Q: What does r2SCAN+rVV10 give for the reaction O-AlMeCl* + H2O → O-AlCl(OH)* + CH4 (co-reactant's ligand exchange; following O-H* + AlMe2Cl → O-AlMeCl* + CH4; the grafted Al is bonded to one O and one OH of the surface) on α-cristobalite SiO2(101) with 4.9 single silanols per nm² (1.63 nm² cell)?
A: The Bader charge of reacting Al (TS) is 2.54 e and the Bader charge of reacting C (TS) is -0.74 e.